First-principles data

Task: estimate the optB88-vdW result for Ti2ZrMoN4 (space group P-6m2) (remark: doubtful: it includes the strain energy of another functional's geometry).
Answer: formation energy per atom -1.37 eV/atom

Q: What does DFT-PBEsol give for HfMnRuRh (space group F-43m)?
A: The Debye temperature Θ_D from the average sound velocity is 349.9 K.